{"formula": "RbMn2RuO6", "sg": "C2/m", "xc": "r2SCAN", "remark": "the magnetic order is undecided", "net spin moment [μB per atom]": 0.00}